With TM, we obtain for MgFe2B2 [No. 139] (remark: not the ground state) a volume per atom of 10 Å³/atom.

Calculations on SrZnYTaO6 [No. 216] with PBEsol+U yield an effective mass of electrons of 0.73 m_e.

Calculations on Pd2Bi [No. 36] with r2SCAN+SOC yield a volume per atom of 19 Å³/atom.

Calculations on Y3TaO7 [No. 63] (under biaxial strain of -1% in the (010) plane) with DFT-PBEsol yield an effective mass of electrons of 1.19 m_e.

Calculations on lithium selenide [No. 224] with DFT-PBEsol (remark: doubtful) yield a mean distance to the closest neighbouring atom of 2.371 Å, a lattice parameter a of 5.475 Å and a Li-site bond length averaged over the 2 nearest neighbours of 2.371 Å.

With DFT-HSE06, we obtain for Zn2Si2PSb2As [No. 5] (under biaxial strain of +4.5% in the (001) plane) a calculated lowest direct bandgap of 0.683 eV, a strain energy of 35.85 meV/atom and a mean biaxial stress (tension positive) of 5.186 GPa.

With PET-OMat-S (machine-learned potential), we obtain for ScCr2Ge2 [No. 139] (-1.5% (001) biaxial strain, out-of-plane dimension fixed) a strain energy of 5.756 meV/atom and a mean biaxial stress (tension positive) of -3.890 GPa.

Calculations on Cs2SeS2 [Cmc21] (-3% uniaxial strain along [001]) with DFT-HSE06 yield a volume per atom of 36 Å³/atom.

With PET-OMat-S (machine-learned potential), we obtain for Sr4MgS5 [I4/mmm] a Voigt–Reuss–Hill shear modulus of 32.98 GPa, an isotropic Young's modulus in the Voigt–Reuss–Hill (VRH) scheme of 81.05 GPa, a stiffness matrix element C11 of 89.31 GPa, a stiffness matrix element C12 of 36.32 GPa, a stiffness matrix element C13 of 21.98 GPa and a stiffness matrix element C33 of 109.0 GPa.

Calculations on NbCu2Co [No. 123] with PET-OMat-S (machine-learned potential) yield a volume per atom of 13 Å³/atom.

With DFT-PBEsol, we obtain for BaIrSiO6 [No. 149] (shear strain of +2.25% between the [0001] and [11-20] directions) (remark: doubtful) a strain energy of 0.690 meV/atom and a stress in shear of 0.765 GPa.

With DFT-r2SCAN, we obtain for BiSbSe3 [No. 2] an E_form of -0.3 eV atom⁻¹.

With DFT-PBEsol, we obtain for AuCd2AlTe4 [No. 121] an E_form of -0.3 eV atom⁻¹.

Calculations on AuAlSnSe4 [No. 5] (C2 site ordering) with B1WC yield a strong-absorption edge at α = 10 × 10⁴ cm⁻¹ of 1.444 eV, a reflectivity at 589 nm of 29.03 %, a real part of the complex refractive index at 589 nm of 3.106, an imaginary refractive index (589 nm) of 0.803, a real part of the complex refractive index at 193 nm of 2.125 and an imaginary refractive index (193 nm) of 2.028.

With HSE12s, we obtain for NiCuAl4 [No. 12] a DOS near E_F (about ±0.2 eV) of 0.293 states/eV per atom.

Calculations on Sc3IrRhPb [No. 139] (ordered I4/mmm structure with 80% unlike-atom pairs) with PET-OMat-S (machine-learned potential) yield an E_form of -0.8 eV atom⁻¹.